Formula, Symmetry, Theory, Mean atomic volume [A^3/atom]
GaSrTe4Y, "P4122, tetragonal", DFT (r2SCAN), 35.5
O16Si3V10, "R-3m, rhombohedral", r2SCAN+U, 10.2